Compound	Case	Functional	Conduction band minimum below the vacuum level [eV]
NiO₈I₂	2D form	HSEsol	6.82